First-principles data

PBE0-D3(BJ)/SMD//B3LYP-D4 with no outer waters and a literature proton hydration energy predicts that the aqueous equilibrium [Fe(H2O)6]³⁺ ⇌ [Fe(OH)(H2O)5]²⁺ + H⁺ (remark: the same calculation in ωB97M-V/SMD missed its lab check; the method's mean absolute error on like measurements is 4.1 log units) has a pK_a at 25 °C of -6.6.